Crystal; Space group; System; Theory; Remark; Result
amorphous In-Ga-Zn-O (In:Ga:Zn = 1:4:1); -; "O atom (bonded to 2 Ga and 1 Zn; 3.23 Å from the defect) at an O vacancy holding two H (charge +2; as one H on metal and a hydroxyl; the missing O was bonded to 3 Ga and 1 Zn; nearest metals Ga at 1.8 Å, Ga at 2.0 Å, Ga at 2.4 Å, Zn at 2.7 Å and Ga at 3.5 Å)"; DFT (r2SCAN); "not checked against measurements; a learned potential made the glass; without the cell's charged background, about 0.2 eV higher per unit of positive charge; with the core hole its sign may differ"; "initial-state contribution to the O 1s binding energy shift from the average over O atoms in the defect-free film -0.14 eV; O 1s BE shift (initial state only, same atom, defective minus pristine) 0.47 eV"
ZrSiO4 (zirconium silicate); I41/amd; Ga at the Si position, using elemental reference phases for the atomic chemical potentials; hybrid DFT (HSE06); not checked against measurements; "defect formation energy E^f for a mid-gap Fermi level 3.92 eV; q minimizing the formation energy E_f(q) at EF = Eg/2 above the VBM -1 e; formation energy in the +1 charge state with the Fermi level at the valence band maximum 6.12 eV; formation energy in the 0 charge state with the Fermi level at the valence band maximum 6.45 eV; formation energy in the -1 charge state with the Fermi level at the valence band maximum 7.15 eV"
monoclinic HfO2; P21/c; C on O's site next to Sn on Hf's site, on the O site with 3 Hf neighbours at a mean 2.08 Å, net spin 0 μB at charge +2 and 1 μB at charge +1, in a metastable form at charge +2; DFT (r2SCAN); "a lower electronic state was found; one charge is never the lowest (negative U); the host also self-traps holes; such energies were too low in their lab check"; "classical (Franck-Condon) emission energy for radiative hole capture at charge +1 0.36 eV; E_opt (vertical), hole photoionization to the valence band from charge +2 2.87 eV"
the reaction cyclo[C(CH3)CCCHCH(O)]* + O* → cyclo[C(CH2)CCCHCH(O)]* + OH* on Ir(100); -; -; optB88-vdW//rev-vdW-DF2; the same calculation in rev-vdW-DF2 missed its lab check; activation barrier with respect to the separately adsorbed reactants 1.05 eV
bare Au(111); -; ordered monolayer of the carboxylic acid C7HF5O2 (R-COOH → RCOO* + ½ H2, R = pentafluorophenyl); rev-vdW-DF2; "this kind of calculation missed its lab check; without the herringbone reconstruction"; surface coverage that minimizes the energy per molecule (out of 2.75, 3.43 and 3.92) 3.92 molecules/nm²
TaN(001)/a-HfO2/TaN(001) MIM structure with 4.8 added oxygen atoms per nm²; -; "O atom (bonded to 1 Hf at 1.98 Å and 3 Ta at 2.06 to 2.49 Å; 1.1 Å from the defect's centre; 1.2 Å outside the electrode's outer plane) at an N vacancy (0.3 Å outside the electrode's outer plane) in a stack"; r²SCAN ΔSCF; "atoms' shifts narrowly missed their lab check; one small model of the interface; the stack has a lower, rebuilt form; includes a wider rearrangement of the stack; atoms move off their sites"; XPS binding-energy shift of O 1s from the same atom's defect-free value 0.87 eV
SnO2 (P42/mnm) with V on 4.17% of the Sn sites (1.1×10²¹ cm⁻³); -; periodic array of neutral dopants, at the undoped r2SCAN lattice, no spin-orbit coupling; DFT (r2SCAN); not checked against measurements; scattering potential of the dopant for conduction electrons (product of cell volume and r.m.s. matrix element, wave vector change 0.65 Å⁻¹, 1.50 eV from the band edge) 49 eV Å³
clean Ru(0001) surface; -; "band of the rock of CH3 bonded to Ru and Si (the 2nd highest in wavenumber of 3 such; one mode per cell) at the reacting site after the step SiHMe3 → SiMe3* + H*, 1.0 nm² surface cell"; r²SCAN+rVV10; "not checked against measurements; the product may have lower forms"; out-of-plane IR intensity per cell 0.0 km/mol